DFT results

the reaction Mo((CH3)3CN)2(N(CH3)2)2(g) + 3/2 CH3OH(g) → Mo(s) + 4 HCN(g) + 3/2 CO(g) + 8 CH4(g) was studied in RPBE//rev-vdW-DF2 (remark: this method missed its lab check, putting depositions too far uphill), where its reaction energy (electronic) equals 1.96 eV, its Gibbs free energy of reaction at 200 °C and 1 bar partial pressure of each gas equals -6.67 eV, its Gibbs free energy of reaction at 300 °C and 1 bar partial pressure of each gas equals -8.26 eV and its Gibbs free energy of reaction at 400 °C and 1 bar partial pressure of each gas equals -9.83 eV. the reaction Ru(acac)2(CO)2(g) + 6 NH3(g) → Ru(s) + 6 HCN(g) + 6 CO(g) + 13 H2(g) (acac: acetylacetonate) was studied in rev-vdW-DF2 (remark: this method missed its lab check, putting depositions too far uphill), where its reaction energy (electronic) equals 21.36 eV, its Gibbs free energy of reaction at 200 °C and 1 bar partial pressure of each gas equals 6.08 eV, its Gibbs free energy of reaction at 300 °C and 1 bar partial pressure of each gas equals 3.60 eV and its Gibbs free energy of reaction at 400 °C and 1 bar partial pressure of each gas equals 1.09 eV. the reaction Ir(CH2CHCH2)3(g) → Ir(s) + 2 CH2CCH2(g) + 3/2 C2H2(g) + 2 H2(g) was studied in rev-vdW-DF2 (remark: this method missed its lab check, putting depositions too far uphill), where its reaction energy (electronic) equals 5.41 eV, its Gibbs free energy of reaction at 200 °C and 1 bar partial pressure of each gas equals 1.40 eV, its Gibbs free energy of reaction at 300 °C and 1 bar partial pressure of each gas equals 0.71 eV and its Gibbs free energy of reaction at 400 °C and 1 bar partial pressure of each gas equals 0.01 eV. the reaction Ni(iPr-amd)2(g) + 3/2 SiH3Cl(g) → NiSi(s) + 2 CH3CH(CH3)NC(CH3)NC(CH3)CH3(g) + 1/2 SiHCl3(g) + 3 H2(g) (iPr-amd: N,N'-diisopropylacetamidinate) was studied in rev-vdW-DF2 (remark: this method missed its lab check, putting depositions too far uphill), where its reaction energy (electronic) equals -0.49 eV, its Gibbs free energy of reaction at 200 °C and 1 bar partial pressure of each gas equals -2.97 eV, its Gibbs free energy of reaction at 300 °C and 1 bar partial pressure of each gas equals -3.41 eV and its Gibbs free energy of reaction at 400 °C and 1 bar partial pressure of each gas equals -3.84 eV. the reaction Rh(CH2CHCH2)3(g) + 3/2 CH3CH(CH3)OH(g) → Rh(s) + 3/2 CH3C(CH3)O(g) + 3 CH3CHCH2(g) was studied in RPBE//rev-vdW-DF2 (remark: this method missed its lab check, putting depositions too far uphill), where its reaction energy (electronic) equals -1.50 eV, its Gibbs free energy of reaction at 200 °C and 1 bar partial pressure of each gas equals -3.56 eV, its Gibbs free energy of reaction at 300 °C and 1 bar partial pressure of each gas equals -3.96 eV and its Gibbs free energy of reaction at 400 °C and 1 bar partial pressure of each gas equals -4.35 eV. the reaction Mo(CO)6(g) + 2 SiHCl3(g) + 2 H2(g) → MoSi2(s) + 6 CO(g) + 6 HCl(g) was studied in r²SCAN+rVV10//rev-vdW-DF2 (remark: this method missed its lab check, putting depositions too far uphill), where its reaction energy (electronic) equals 8.49 eV, its Gibbs free energy of reaction at 200 °C and 1 bar partial pressure of each gas equals 3.45 eV, its Gibbs free energy of reaction at 300 °C and 1 bar partial pressure of each gas equals 2.48 eV and its Gibbs free energy of reaction at 400 °C and 1 bar partial pressure of each gas equals 1.51 eV. Within rev-vdW-DF2, the reaction 2 Ni(CO)4(g) + SiH4(g) → Ni2Si(s) + 8 CO(g) + 2 H2(g) (remark: this method missed its lab check, putting depositions too far uphill) is found to have a reaction energy (electronic) of 3.87 eV, a Gibbs free energy of reaction at 200 °C and 1 bar partial pressure of each gas of -0.97 eV, a Gibbs free energy of reaction at 300 °C and 1 bar partial pressure of each gas of -1.89 eV and a Gibbs free energy of reaction at 400 °C and 1 bar partial pressure of each gas of -2.80 eV. WBr₅(g) + 9/2 SiH₃CH₃(g) → WSi₂(s) + 5/2 SiBr₂(g) + 27/4 H₂(g) + 9/2 CH₃(g) was studied in r²SCAN+rVV10//rev-vdW-DF2 (remark: this method missed its lab check, putting depositions too far uphill), where its reaction energy (electronic) equals 9.18 eV, its Gibbs free energy of reaction at 200 °C and 1 bar partial pressure of each gas equals 3.27 eV, its Gibbs free energy of reaction at 300 °C and 1 bar partial pressure of each gas equals 2.21 eV and its Gibbs free energy of reaction at 400 °C and 1 bar partial pressure of each gas equals 1.14 eV. Within r²SCAN+rVV10//rev-vdW-DF2, the reaction NiCp(NO)(g) + 2 Al(CH3)3(g) → NiAl(s) + Al(CH3)2Cp(g) + HCN(g) + CO(g) + 3/2 H2(g) + 2 CH4(g) (remark: this method missed its lab check, putting depositions too far uphill) is found to have a reaction energy (electronic) of -1.55 eV, a Gibbs free energy of reaction at 200 °C and 1 bar partial pressure of each gas of -3.72 eV, a Gibbs free energy of reaction at 300 °C and 1 bar partial pressure of each gas of -4.10 eV and a Gibbs free energy of reaction at 400 °C and 1 bar partial pressure of each gas of -4.49 eV. Within r²SCAN+rVV10//rev-vdW-DF2, TiF₄(g) + 8 SiHCl₃(g) → TiSi₂(s) + 4 SiCl₄(g) + 2 SiF₂(g) + 8 HCl(g) (remark: this method missed its lab check, putting depositions too far uphill) is found to have a reaction energy (electronic) of 9.19 eV, a Gibbs free energy of reaction at 200 °C and 1 bar partial pressure of each gas of 6.07 eV, a Gibbs free energy of reaction at 300 °C and 1 bar partial pressure of each gas of 5.46 eV and a Gibbs free energy of reaction at 400 °C and 1 bar partial pressure of each gas of 4.86 eV. Within rev-vdW-DF2, the reaction Sc(Me-amd)3(g) + 3 Al(CH3)3(g) → Al3Sc(s) + 3 CH3CHNCH3(g) + 9/2 C2H4(g) + 3 HCN(g) + 6 H2(g) (Me-amd: N,N'-dimethylacetamidinate) (remark: this method missed its lab check, putting depositions too far uphill) is found to have a reaction energy (electronic) of 12.69 eV, a Gibbs free energy of reaction at 200 °C and 1 bar partial pressure of each gas of 3.93 eV, a Gibbs free energy of reaction at 300 °C and 1 bar partial pressure of each gas of 2.40 eV and a Gibbs free energy of reaction at 400 °C and 1 bar partial pressure of each gas of 0.89 eV. the reaction TaCp(CO)4(g) + 9/2 [Al(CH3)2Cl]2(g) + 5 H2(g) → Al3Ta(s) + 6 Al(CH3)3(g) + CpH(g) + 4 CO(g) + 9 HCl(g) was studied in r²SCAN+rVV10//rev-vdW-DF2 (remark: this method missed its lab check, putting depositions too far uphill), where its reaction energy (electronic) equals 20.28 eV, its Gibbs free energy of reaction at 200 °C and 1 bar partial pressure of each gas equals 12.58 eV, its Gibbs free energy of reaction at 300 °C and 1 bar partial pressure of each gas equals 11.07 eV and its Gibbs free energy of reaction at 400 °C and 1 bar partial pressure of each gas equals 9.60 eV. Within optB88-vdW//rev-vdW-DF2, the reaction 3 Al(CH3)3(g) + TiI4(g) → Al3Ti(s) + 5/2 C2H6(g) + 4 CH3I(g) (remark: this method missed its lab check, putting depositions too far uphill) is found to have a reaction energy (electronic) of 1.97 eV, a Gibbs free energy of reaction at 200 °C and 1 bar partial pressure of each gas of 1.65 eV, a Gibbs free energy of reaction at 300 °C and 1 bar partial pressure of each gas of 1.55 eV and a Gibbs free energy of reaction at 400 °C and 1 bar partial pressure of each gas of 1.45 eV. the reaction Ti(N(CH3)2)2Cl2(g) + 1/2 [AlCl3]2(g) + 3/2 H2(g) → TiAl(s) + 2 CH3NCH2(g) + 5 HCl(g) was studied in r²SCAN+rVV10//rev-vdW-DF2 (remark: this method missed its lab check, putting depositions too far uphill), where its reaction energy (electronic) equals 9.60 eV, its Gibbs free energy of reaction at 200 °C and 1 bar partial pressure of each gas equals 6.54 eV, its Gibbs free energy of reaction at 300 °C and 1 bar partial pressure of each gas equals 5.98 eV and its Gibbs free energy of reaction at 400 °C and 1 bar partial pressure of each gas equals 5.42 eV. the reaction Nb(N(CH3)2)5(g) + 2 SiHCl3(g) → NbSi2(s) + 5 CH3NCH2(g) + 1/2 H2(g) + 6 HCl(g) was studied in r²SCAN+rVV10//rev-vdW-DF2 (remark: this method missed its lab check, putting depositions too far uphill), where its reaction energy (electronic) equals 10.37 eV, its Gibbs free energy of reaction at 200 °C and 1 bar partial pressure of each gas equals 3.46 eV, its Gibbs free energy of reaction at 300 °C and 1 bar partial pressure of each gas equals 2.20 eV and its Gibbs free energy of reaction at 400 °C and 1 bar partial pressure of each gas equals 0.95 eV. the reaction Rh(C2H4)2Cp(g) + AlCl3(g) + 2 H2(g) → RhAl(s) + CpH(g) + 2 C2H4(g) + 3 HCl(g) was studied in r²SCAN+rVV10//rev-vdW-DF2 (remark: this method missed its lab check, putting depositions too far uphill), where its reaction energy (electronic) equals 1.29 eV, its Gibbs free energy of reaction at 200 °C and 1 bar partial pressure of each gas equals -0.22 eV, its Gibbs free energy of reaction at 300 °C and 1 bar partial pressure of each gas equals -0.54 eV and its Gibbs free energy of reaction at 400 °C and 1 bar partial pressure of each gas equals -0.84 eV. Within r²SCAN+rVV10//rev-vdW-DF2, the reaction 3 Ir(CH2CHCH2)(CO)3(g) + 5 SiH3CH3(g) → Ir3Si5(s) + 3 CH3CHCH2(g) + 5/2 C2H4(g) + 9 CO(g) + 17/2 H2(g) (remark: this method missed its lab check, putting depositions too far uphill) is found to have a reaction energy (electronic) of 3.54 eV, a Gibbs free energy of reaction at 200 °C and 1 bar partial pressure of each gas of -6.39 eV, a Gibbs free energy of reaction at 300 °C and 1 bar partial pressure of each gas of -8.25 eV and a Gibbs free energy of reaction at 400 °C and 1 bar partial pressure of each gas of -10.10 eV. the reaction Ir(C2H4)2Cp(g) + 2 Al(CH3)3(g) → IrAl(s) + AlCp(g) + 7/2 C2H4(g) + 3 CH4(g) was studied in RPBE//rev-vdW-DF2 (remark: this method missed its lab check, putting depositions too far uphill), where its reaction energy (electronic) equals -2.02 eV, its Gibbs free energy of reaction at 200 °C and 1 bar partial pressure of each gas equals -4.55 eV, its Gibbs free energy of reaction at 300 °C and 1 bar partial pressure of each gas equals -5.05 eV and its Gibbs free energy of reaction at 400 °C and 1 bar partial pressure of each gas equals -5.54 eV.